When the band of the O-H stretch of weakly hydrogen-bonded OH bonded to Mo and Si (2 modes per cell) at the reacting site after the step O-H* + MoO2Cl2 → O-MoO2Cl* + HCl on 4H-SiC(0001) passivated with one OH group per surface silicon (1.0 nm² surface cell) is calculated with r2SCAN+rVV10 (remark: not checked against measurements; an idealized termination; the product may have lower forms), the infrared band strength per cell for out-of-plane polarisation is 22 km/mol.
We ran optB88-vdW//rev-vdW-DF2 on the reaction Mo((CH3)3CN)2(NH2)* → Mo((CH3)3CN)(NH2)* + (CH3)3CN* on Mo/N-terminated β-Mo2N(001) (remark: this method puts whole depositions too far uphill; the program warned about an electronic state) and found that its energy change of the surface reaction, each species adsorbed on its own is -0.08 eV.
When gaseous W(CO)5(NH3) (name: amminepentacarbonyltungsten) is calculated with binary-encounter-Bethe (BEB) theory on G0W0 levels//ωB97X-D3(BJ) (remark: not checked against measurements), the σ_ion (total, electron impact, 8 eV) is 0.300 Å², the σ_ion (total, electron impact, 10 eV) is 1.60 Å², the σ_ion (total, electron impact, 12 eV) is 2.77 Å², the σ_ion (total, electron impact, 15 eV) is 4.47 Å², the σ_ion (total, electron impact, 20 eV) is 9.26 Å² and the σ_ion (total, electron impact, 30 eV) is 16.8 Å².
When H2F3⁻-induced Si–N scission of Si(OSiH3)(NH2)2-NHSiH3 (SiON cluster model) in water (extra explicit waters: 3, etchant: 1 M, mechanism: associative) is calculated with ωB97M-V/SMD//B3LYP-D4 (remark: this method missed its lab check; probably overstates the barrier, as another protonated group would leave first; ωB97M-V's Si-N barriers are far below those from measured etch rates), the ΔE‡_elec(gas) contribution to ΔG‡ (25 °C) is 92.3 kJ/mol, the continuum solvation term of the activation Gibbs energy ΔG‡ at 25 °C is -32.3 kJ/mol, the zero-point energy contribution to the Gibbs free energy of activation at 25 °C is -4.5 kJ/mol, the thermal contribution to the activation enthalpy (excluding zero-point energy) at 25 °C is -2.2 kJ/mol and the ΔG‡ − ΔH‡ at 25 °C (entropic term, −TΔS‡) is 4.2 kJ/mol.
When randomly placed Cu atoms on Ta sites in Ta2N (space group P-3m1) (12.1 per 100 lattice sites, or 18% of the Ta sites) is calculated with PBEsol, the g(EF), electronic density of states per atom at the Fermi level is 0.38 states/(eV atom).
We ran HSE06 on an O vacancy near the interface of GeO2 on Ge(110) (0.3 Å into the amorphous GeO2 from interface 1, at a site bonded to 2 Ge) (remark: one site in one model; the carrier is trapped on other atoms nearby; a charge may be bound only by the small cell; this method missed its lab check) and found that its effective correlation energy U for defect charge q = -1 is -2.92 eV.
When the ligand redistribution CrO2Cl2(g) + AlI3(g) → CrO2ClI(g) + AlClI2(g) is calculated with CCSD(T)//ωB97X-D3(BJ) (remark: not checked against measurements), the molar reaction enthalpy ΔrH at T = 298 K is -22.6 kJ/mol.
When AlCpI adsorbed on Al-terminated Ni2Al3(10-11) is calculated with optB88-vdW//rev-vdW-DF2 (remark: the same calculation in rev-vdW-DF2 missed its lab check), the formation energy w.r.t. Al(s) + CH4(g) + HI(g) + H2(g) is 2.80 eV.
We ran HSE06 on Ce on B's site in Al7BN8 (space group Cm) (an ordered alloy) (remark: not converged with the cell's size; less sure for a partly filled d or f shell; the carriers may be the host's own; a charge may not be stable; the host's gap may be too narrow; not checked against measurements) and found that its (0/2-) defect level above the top of the valence band is 4.73 eV and its (0/2-) defect level below the bottom of the conduction band is 0.32 eV.
We ran r2SCAN+rVV10 on a shorted capacitor of wurtzite Al0.67Sc0.33N (0001) between Ti-ended TiN(111) electrodes (8 cation planes thick, ordered alloy with zigzag chains of the rarer cation, rock-salt TiN strained to fit the film, abrupt single-domain model, with Sc in place of all the outermost cations at its top interface) (remark: not checked against measurements; the electrode is strained by up to 5.6%; carriers spilled into the film in r2SCAN+rVV10, so barriers and fields reflect a pinned band edge, not the interface; such voltages were far off in lab checks, mostly with the wrong sign) and found that its built-in potential at zero displacement field (top minus bottom electron barrier) is -0.71 V.
When an unsupported 4-cation-layer (101) slab cleaved from ferroelectric o-HfO2 (Pca21) (polarization along c, 1 OH⁻ adsorbed on the positive surface and 1 H⁺ on the negative surface per 36 Å² cell) is calculated with LDA on r2SCAN+rVV10 geometries (remark: not checked against measurements; the bare film is only metastable), the E_ads per charge pair put on the faces of the bare film by taking up H2O (negative if favourable) is -2.913 eV.
When the band of the antisymmetric deformation of CH3 bonded to C (4 modes per cell) at the reacting site after the step Ru(dmbd)(CO)3 → Ru(dmbd)(CO)2* + CO* (dmbd = 2,3-dimethylbutadiene) on clean W(110) (1.1 nm² surface cell) is calculated with PBEsol (remark: not checked against measurements; the product may have lower forms), the infrared band strength per cell for out-of-plane polarisation is 18 km/mol.
When the gas-phase protolysis AlH(C2H5)2 + H2 → AlH2(C2H5) + C2H6 is calculated with ωB97X-D3(BJ), the change in entropy from reactants to products at 298 K and 1 bar is 26.5 J/(mol K) and the zero-point energy correction to the reaction enthalpy is 17.1 kJ/mol.
We ran HISS + one-dimensional multiphonon theory with HSE06 coupling on N on O's site in MgO (space group Fm-3m) (net spin 1 μB at charge 0 and 0 μB at charge -1) (remark: from an extrapolated curve; other routes probably dominate; such values missed their lab check badly, and real capture can be far faster) and found that its hole-capture cross section of the -1 charge state at 300 K, direct multiphonon process is 2.2e-18 cm².
When Au on Si's site next to interstitial H in diamond cubic Si (space group Fd-3m) (in its lowest form at each charge) is calculated with HSE06 (remark: the spin is unsure), the relaxation volume in charge state 0 is 6.6 Å^3, the lower bound over defect orientations of the formation energy change per unit tensile biaxial strain in the (001) plane, defect charge 0 is -108 meV/%, the max. slope of formation energy vs. (001) biaxial tensile strain across orientational variants of the defect, charge 0 is -23 meV/%, the strain derivative of the defect formation energy for uniaxial stress along [110] (tensile strain positive), charge state 0, minimum over defect orientations is -91 meV/% and the strain derivative of the defect formation energy for uniaxial stress along [110] (tensile strain positive), charge state 0, maximum over defect orientations is -4 meV/%.
We ran rev-vdW-DF2 on an ordered monolayer of the thiol C10H5F17S (R-SH → RS* + H*, R = 1H,1H,2H,2H-perfluorodecyl, H* on a surface anion) on clean AlN(10-10) (surface density 2.16 molecules per nm², 1 in each cell) (remark: this kind of calculation missed its lab check) and found that its film thickness from the topmost atom of the uncoated substrate to the topmost atom of the monolayer, ignoring hydrogen is 9.6 Å.
We ran HSE06 on r2SCAN geometries on GaSb (F-43m) with Zn on 6.25% of the Ga sites (1.1×10²¹ cm⁻³) (periodic array of neutral dopants, at the undoped r2SCAN+rVV10 lattice, no spin-orbit coupling) (remark: not checked against measurements) and found that its impurity scattering potential for holes (rms matrix element times cell volume) at q = 0.73 Å⁻¹ and 0.32 eV from the valence band edge is 63 eV Å³.
When randomly placed interstitial B atoms in Co (space group P63/mmc) (3.1 per 100 lattice sites, begun with parallel moments, atoms at rest, averaged over directions) is calculated with PBEsol + Kubo-Greenwood (remark: not checked against measurements; the extrapolation to zero broadening is over 20% unsure; functionals differ widely on it), the spin-up residual resistivity (spin parallel to the initial moments) is 13 uOhm cm and the residual electrical resistivity of the down-spin subband alone (initial moments taken as spin up) is 42 uOhm cm.
When the elementary step CH3C* → CH2C* + H* on the Al/Cu-terminated θ-CuAl2(101) surface is calculated with harmonic transition-state theory on r2SCAN+rVV10//rev-vdW-DF2 (remark: the same calculation in rev-vdW-DF2 missed its lab check on barriers; the surface itself rearranges), the base-10 logarithm of the per-site reverse rate constant in s⁻¹ at 300 °C and unit coverages is 5.9.
We ran r2SCAN on the B_Ga–Mn_Ga pair in hexagonal GaN (charge +1, C1 symmetry, local vibrational mode: the 10th highest of 10, in a phonon gap) (remark: its lab check passed, but had no case like this) and found that its harmonic vibrational frequency is 417 cm^-1, its harmonic local-mode frequency with boron-10 substituted for the defect's boron-11 atom is 420 cm^-1 and its harmonic wavenumber after ¹⁴N → ¹⁵N isotope substitution at an N site 1.67 Å from the defect B atom is 410 cm^-1.
When an In atom (bonded to 5 O at 2.01 to 2.20 Å) in amorphous mixed oxide of indium, gallium and zinc in the atomic proportions 3:1:1 (pristine structure from quench run 5) is calculated with LAK on r2SCAN geometries (remark: such values missed their lab check, which had only other elements; a learned potential made the glass), the ¹¹⁵In C_Q is -199 MHz.
We ran transition-state theory with Eckart tunneling on PW6B95-D3(BJ)//ωB97X-D3(BJ) on the gas-phase protolysis Al(CH3CH(CH3)O)(CH3)Cl + HCl → Al(CH3CH(CH3)O)Cl2 + CH4 (remark: the same calculation in ωB97M-V missed its lab check on rates) and found that its log10(k∞/cm³ molecule⁻¹ s⁻¹) at 100 °C is -15.7, its log10(k∞/cm³ molecule⁻¹ s⁻¹) at 200 °C is -15.2, its log10(k∞/cm³ molecule⁻¹ s⁻¹) at 300 °C is -14.9 and its log10(k∞/cm³ molecule⁻¹ s⁻¹) at 400 °C is -14.6.
We ran ωB97M-V//r2SCAN+rVV10 on the etch reaction MnCl2(s) + 2 Hacnac(g) → Mn(acnac)2(g) + 2 HCl(g) (acnac = 4-iminopent-2-en-2-olate) of bulk MnCl2 crystal (space group R-3m) (remark: only r2SCAN+rVV10 has a lab check's verdict; a structure isn't fully relaxed; another spin state is close in energy) and found that its overall reaction energy per atom removed is 3.35 eV.
We ran LAK on r2SCAN geometries on an O atom (bonded to 1 Ga and 2 Zn at 1.81 to 1.98 Å) (the lower in coupling of 2 such) in amorphous GaZnO_x (Ga/Zn = 1/2) (pristine structure from quench run 4) (remark: such values missed their lab check; a learned potential made the glass) and found that its ¹⁷O quadrupole coupling C_Q (eQV_zz/h) is 4.34 MHz.